| Formula | Space group | System | Method | Remark | Result |
|---|---|---|---|---|---|
| Mo | Im-3m | La on Mo's site | r2SCAN meta-GGA | - | net Bader charge of lanthanum 0.43 e; local magnetic moment on La 0 μB; trace of the relaxation volume tensor 8.8 Å3; shortest La-Mo interatomic distance 2.79 angstrom |
| pristine (010) face of beta-Ga2O3 | - | band of the symmetric N-C stretch of CH3 bonded to N (one mode per cell) at the reacting site after the step SiMe3(NMe2) → SiMe3* + NMe2*, 1.4 nm² per periodic cell | DFT (PBEsol) | such values missed their lab check in r2SCAN+rVV10; the product may have lower forms | harmonic wavenumber 911 cm⁻¹ |
| otherwise clean GaN(10-10) | - | reaction NH3(g) + CH3* → NH2* + CH4(g) (exchange with a surface group; the molecule's H atom bonds to the surface group's C atom, and the rest of the molecule stays on the surface) at a surface B atom next to N, a neighbouring N bears H, 1.32 nm² cell | r2SCAN+rVV10 | - | TS distance between the H and C atoms that become bonded 1.33 angstrom; TS bond length of the N–H bond that is cleaved 1.43 angstrom; TS bond length of the B–C bond that is cleaved 2.16 angstrom; lower bound on the imaginary vibrational wavenumber of the transition state 1223 cm⁻¹ |
| Al2O3 on Si(001) | - | O atom (bonded to 2 Si at 1.74 to 1.75 Å and 1 Al at 2.05 Å; 3.2 Å from the defect's centre; 0.1 Å into the amorphous Al2O3 from the interface) at an O vacancy (charge +2; 2.8 Å into the amorphous Al2O3 from the interface) in a stack | PBEsol ΔSCF on HSE06 geometries | atoms' shifts narrowly missed their lab check; one small model of the interface; includes a wider rearrangement of the stack | final-state contribution to the O 1s core-level shift relative to the mean line inside defect-free amorphous Al2O3 -0.95 eV |
| reaction Cu(P(CH3)3)(acac)(g) + 7/2 O3(g) → Cu(s) + CH3C(O)CHCO(g) + P(CH3)3(g) + CO2(g) + 7/2 O2(g) + 3/2 H2O(g) | - | acac: acetylacetonate | CCSD(T) with measured sublimation enthalpies | - | reaction enthalpy ΔH at T = 298 K -11.51 eV |
| indium- and vanadium-doped TiO2 anatase (1 In and 1 V in place of titanium in 16 formula units) | - | stress-free P1 structure, lowest-energy arrangement identified | HSE06 on r2SCAN+rVV10 geometries | not checked against measurements | calculated Eg 3.48 eV |
| amorphous indium gallium zinc oxide with an atomic ratio of In:Ga:Zn = 3:1:1 | - | O atom (bonded to 4 In; 2.68 Å from the defect) at an O vacancy with one H 2.7 Å away (charge -1; as H on metal; the missing O was bonded to 4 In; the metals nearest to the vacant site are In at 1.9 Å, In at 2.3 Å, In at 2.6 Å, In at 2.7 Å and In at 2.8 Å) | LAK on r2SCAN geometries | such values missed their lab check; a learned potential made the glass; it may ionize in a larger cell; metals trap two of the electrons, and in HSE06 such forms are almost never as stable as charge +1 | electric quadrupole coupling constant C_Q of the O-17 nucleus 2.94 MHz |
| first transition state in the aqueous cleavage of the Si-O bond of Si(OH)3-OGe(OH)3 (a cluster model of SiGe's oxide) by two HF | - | 3 further explicit waters, etchant at 1 mol/L, its parts already together, associative path; at this point: Si-F forms | B3LYP-D4/C-PCM | - | internuclear distance of the scissile Si–O bond to the leaving group 1.637 angstrom; imaginary-mode frequency νi (magnitude) 166 cm⁻¹; Si-F distance (forming bond) 2.147 angstrom; ∠(incoming group···central atom–leaving group) 86 degrees |
| BAs | F-43m | under a constant hydrostatic pressure of 8 GPa, in tension along [111], other stresses relaxed, stress and strain counted from the hydrostatic state | r2SCAN meta-GGA | not checked against measurements | ideal tensile strength (ITS, first local maximum in true stress) 37.2 GPa; ε_eng at peak tensile stress 17.5 % |
| amorphous In-Ga-Zn oxide (In:Ga:Zn = 2:1:3) | - | Zn atom (bonded to 4 O; to 5 O without the defect; 2.45 Å from the defect) at an O vacancy holding one H (charge +1; as H on metal; the missing O was bonded to 3 In and 1 Zn; nearest metals In at 2.0 Å, In at 2.1 Å, Zn at 2.5 Å, In at 2.6 Å and Zn at 3.2 Å) | HSE06 on r2SCAN geometries | such values missed their lab check; a learned potential made the glass | nuclear quadrupole coupling constant C_Q of ⁶⁷Zn 18.4 MHz |
| S replacing O near the interface of amorphous HfO2 on a single MoS2 layer | - | a-HfO2 side, 1.4 Å from interface 2, site with 3 Hf nearest neighbors | TASK | one site in one model; shallow levels aren't counted; includes a wider rearrangement of the stack; its depth differs with its charge | thermodynamically stable charge state for a Fermi energy at the VBM of single-layer MoS2 4 e; lowest-energy charge state when the Fermi level is at the conduction band edge of the MoS2 monolayer 0.00 e |
| zincblende boron nitride | - | substitutional S impurity at the N site complexed with a substitutional C impurity at the B site, global-minimum configuration found for each charge state | r2SCAN meta-GGA | the pair may not be bound; not checked against measurements | transition level ε(+2/+1) measured from the VBM 3.37 eV; pressure coefficient of ε(+2/+1) − EV 6 meV/GPa; shift per unit pressure of the (+2/+1) trap depth measured from the conduction band edge, EC − ET -3 meV/GPa |
| vitreous ZnSnO3 | - | reaction Zn-O + NH3 → Zn-NH2 + H-O of one molecule with one Zn-O bond, one site picked for a low TS, d(Zn–O) = 2.01 Å, CN(attacked Zn) = 4 O, CN(leaving O) = 2 Sn + 1 Zn, angles to the bond at O = 98°, 132° | transition-state theory on r2SCAN+rVV10 | not checked against measurements; a learned potential made the glass; other bonds change too; may be several orders of magnitude too high; the search is unsure in glasses with a metal; rough, as the saddle's unstable mode wasn't resolved; the energy may include a settling of the glass; a higher saddle may lie on the way; no tunnelling or back reaction | log10 per-bond rate (s⁻¹, equilibrated with 1 bar of gas, 25 °C) -7.8 |
| adsorbate-free α-Al2O3(1-102) | - | ordered monolayer of the sulfonic acid C8H18O3S (R-SO3H → RSO3* + H*, R = octyl, H* on a surface anion), Γ = 2.74 molecules nm⁻², 2/cell | r2SCAN+rVV10 on rev-vdW-DF2 geometries | not checked against measurements | reaction energy per molecule relative to the uncoated surface and gas-phase molecules (negative = favorable) -4.19 eV |
| amorphous InZnO_x (In/Zn = 1/3) | - | In atom (bonded to 5 O at 2.06 to 2.25 Å), undefected host, quenched structure no. 7 | LAK on r2SCAN geometries | such values missed their lab check, which had only other elements; a learned potential made the glass; the sign means little, as η is near 1 | C_Q(¹¹⁵In) -104 MHz |
| SiH3 adsorbed on Ru(0001) precovered with hexafluoroacetylacetonate at 1.3 per nm² | - | 1.59 nm² cell, hfac: hexafluoroacetylacetonate | optB88-vdW//rev-vdW-DF2 | the same calculation in rev-vdW-DF2 missed its lab check on clean surfaces; the clean surface's cell may differ in width | change in adsorbate binding energy from the clean surface (positive = weakened, negative = strengthened) -0.04 eV |
| alpha-quartz germanium oxide | - | substitutional Al impurity at the Ge site complexed with a substitutional Al impurity at the Ge site, charge -1, spin 1/2, about C1 symmetry, nucleus: Ge with 4 O at 1.70 to 1.75 Å, 3.66 Å from the atom with the most spin | r2SCAN on HSE06 geometries | the isotropic part lacks core polarization | isotropic ⁷³Ge hyperfine constant 1.51 MHz; ⁷³Ge axial hyperfine parameter b (defined by A∥ = a + 2b) -0.09 MHz |
| 4H-carborundum | - | substitutional S impurity at the C site complexed with a substitutional P impurity at the Si site, 4H polytype, charge +1, on the Si site with 4 C at 1.88 to 1.89 Å and the C site with 4 Si at 1.88 to 1.90 Å, atom: C with 1 P at 1.81 Å and 3 Si at 1.89 to 1.91 Å, 1.8 Å from the defect | r2SCAN ΔSCF | such values missed their lab check | C 1s XPS chemical shift vs. the equivalent site in the defect-free crystal 0.83 eV; C 1s core-level binding energy shift relative to the average over C sites in the perfect crystal 0.80 eV; initial-state term of ΔEB(C 1s) (defective minus perfect crystal, same site) 0.97 eV; screening contribution to the C 1s binding-energy shift with respect to the corresponding site in the pristine crystal -0.14 eV |
| gaseous Ga(MeCp)Me | - | name: methyl(methylcyclopentadienyl)gallium | G0W0@ωB97X-D3(BJ)//ωB97X-D3(BJ) | not checked against measurements | electron binding energy of occupied level 13, numbered downward from the highest with degenerate levels taken together 15.0 eV; electron binding energy of occupied level 14, numbered downward from the highest with degenerate levels taken together 16.5 eV; electron binding energy of occupied level 15, numbered downward from the highest with degenerate levels taken together 17.6 eV; electron binding energy of occupied level 16, numbered downward from the highest with degenerate levels taken together 17.8 eV; electron binding energy of occupied level 17, numbered downward from the highest with degenerate levels taken together 21.4 eV; electron binding energy of occupied level 18, numbered downward from the highest with degenerate levels taken together 22.0 eV |
| amorphous silicon oxycarbide with 9% C and no H (modelled as Si42C10O64) | - | reaction Si-O + H2S → Si-SH + H-O of one molecule with one Si-O bond, at one 1.67 Å bond picked for a low transition state and for a low product, with the attacked Si bonded to 4 O, and the leaving O to 2 Si at an angle of 133° to the bond, with the molecule beside it, before it reacts | r2SCAN+rVV10 | the glass is a bond-switching model | atoms-in-molecules (AIM) charge on the Si undergoing attack 3.26 e; Bader charge of the leaving oxygen -1.62 e; Bader charge of the molecule-derived S 0.08 e; net Bader charge on the transferring H -0.02 e |
| amorphous InGaO_x (In/Ga = 2/1) | - | O atom (bonded to 2 In and 1 Ga; 2.99 Å from the defect) at interstitial H (charge -1; as a hydroxyl; nearest metals In at 2.8 Å, In at 2.8 Å, In at 3.0 Å, In at 3.0 Å and In at 3.2 Å) | r2SCAN meta-GGA | not checked against measurements; a learned potential made the glass; metals trap two of the electrons, and in HSE06 such forms are almost never as stable as charge +1; includes a lasting rearrangement of the glass; without the cell's charged background, about 0.2 eV higher per unit of positive charge; with the core hole its sign may differ | O 1s XPS binding energy shift (initial-state approximation) referenced to the mean of all O sites in the defect-free film 0.05 eV; initial-state O 1s core-level shift (CLS) from the same atom's binding energy in the pristine structure -0.31 eV |
| beryllium and hafnium co-doped GaN, rocksalt phase, at 12.5% and 12.5% of the cation sites, respectively | - | fully relaxed Ga36Be6Hf6N48 supercell, one special quasi-random structure | r2SCAN+rVV10 | - | effective CN of Ga 5.7; average bond length of Ga 2.102 angstrom; effective CN of Hf 5.8; average bond length of Hf 2.170 angstrom; effective CN of Be 3.0; average bond length of Be 1.709 angstrom |
| NH2/NH-terminated amorphous Si3N4 (4.3 NH2/nm², 4.3 NH/nm²) | - | band of the antisymmetric N-H stretch of weakly hydrogen-bonded NH2 bonded to Si (one mode per cell) at the reacting site after the step N-H* + SiMe3(NMe2) → N-SiMe3* + HNMe2, 1.2 nm² per periodic cell | rev-vdW-DF2 | such values missed their lab check in r2SCAN+rVV10; one small patch, and a learned potential made the glass; the product may have lower forms | harmonic wavenumber 3418 cm⁻¹ |
| amorphous InGaO_x (In/Ga = 1/5) | - | O atom (neighbours Ga at 1.98 Å (which has 5 O), Ga at 1.99 Å (5 O), In at 2.08 Å (4 O)), undefected host, quenched structure no. 7 | r2SCAN meta-GGA | not checked against measurements; a learned potential made the glass | O 1s XPS binding energy shift (initial-state approximation) referenced to the mean of all O sites in the defect-free film -0.59 eV |